RPBE on rescaled rev-vdW-DF2 geometries predicts that the Rh_Ni substitutional defect 3.8 Å beneath the Ni-terminated (100) surface of δ-Ni2Si (unit cell with b < a < c) (remark: the same calculation in rev-vdW-DF2 missed its lab check on pure metals; the clean slab may be magnetic) has a substitution energy ΔE_sub (Rh source: solid Rh, Ni sink: bulk ferromagnetic Ni) of -0.25 eV. RPBE on rescaled rev-vdW-DF2 geometries gives Sn substituting for one Si atom at a depth of 3.4 Å in Si/Ti-terminated TiSi(210) (axes b < c < a) (remark: the same calculation in rev-vdW-DF2 missed its lab check on pure metals) a substitution energy E_sub (Sn from solid α-Sn, Si to solid Si) of 2.15 eV and a segregation energy E_seg with respect to the same type of site at a depth of 5.0 Å (negative if this site is favoured) of 0.11 eV. rev-vdW-DF2 predicts that Nb_Si in Ti5Si3(0001) (top surface layer, Si/Ti-terminated) (remark: this method missed its lab check on pure metals) has an E_sub (Nb replacing Si, solid Nb and Si as references) of 2.69 eV and a segregation energy E_seg with respect to the same type of site at a depth of 5.1 Å (negative if this site is favoured) of -0.62 eV. BEEF-vdW on rescaled rev-vdW-DF2 geometries predicts that Pd substituting for one Mo atom at a depth of 0.6 Å in Si-terminated Mo3Si(110) (remark: the same calculation in rev-vdW-DF2 missed its lab check on pure metals) has an E_sub (Pd replacing Mo, solid Pd and Mo as references) of -0.11 eV and a segregation energy E_seg with respect to the same type of site at a depth of 4.1 Å (negative if this site is favoured) of -1.45 eV. r2SCAN+rVV10 on rescaled rev-vdW-DF2 geometries gives a single Nb-for-Cu substitution 1.0 Å under the terminating Al plane of θ-CuAl2(001) (remark: the same calculation in rev-vdW-DF2 missed its lab check on pure metals) an E_sub (Nb replacing Cu, solid Nb and Cu as references) of 0.92 eV. r2SCAN+rVV10 on rescaled rev-vdW-DF2 geometries predicts that Zn in place of one Ti atom 4.2 Å below the TiN(100) surface (remark: the same calculation in rev-vdW-DF2 missed its lab check on pure metals) has an E_sub (Zn replacing Ti, solid Zn and Ti as references) of 3.99 eV. r2SCAN+rVV10 on rescaled rev-vdW-DF2 geometries gives Nb in place of one Si atom 1.4 Å below the Si-terminated MnP-type RhSi(011) surface (axes b < a < c) (remark: the same calculation in rev-vdW-DF2 missed its lab check on pure metals; a whole plane shifted sideways, so it may depend on the slab's size) an E_sub (Nb replacing Si, solid Nb and Si as references) of 2.17 eV. rev-vdW-DF2 gives Rh substituting for one Si atom in the outermost atomic layer of Si-terminated TaSi2(10-12) (Rh moves off-site on relaxation) (remark: this method missed its lab check on pure metals) an E_sub (Rh replacing Si, solid Rh and Si as references) of 1.16 eV and a segregation energy E_seg with respect to the same type of site at a depth of 4.2 Å (negative if this site is favoured) of 0.02 eV. rev-vdW-DF2 predicts that a single In-for-Ti substitution 1.0 Å deep in the Si-terminated C49-TiSi2(021) slab (a shortest, c intermediate, b longest axis, In relaxes off-site) (remark: this method missed its lab check on pure metals; the real surface would probably be partly covered by its own adatoms) has a ΔE_sub (In from InH3(g) − 3/2 H2(g), Ti to Ti(s)) of -0.01 eV.